First-principles data

Within LAK on r2SCAN geometries, a Ga atom (bonded to 4 O; 3.46 Å from the defect) at an O vacancy holding two H (charge +2; as one H on metal and a hydroxyl; the missing O was bonded to 1 In and 2 Ga; nearest metals Ga at 1.8 Å, Ga at 1.9 Å, In at 2.5 Å, Ga at 3.2 Å and Ga at 3.6 Å) in amorphous indium-gallium oxide (1:5 In:Ga) (remark: such values missed their lab check; a learned potential made the glass) is found to have a quadrupole coupling C_Q of ⁷¹Ga of -14.1 MHz.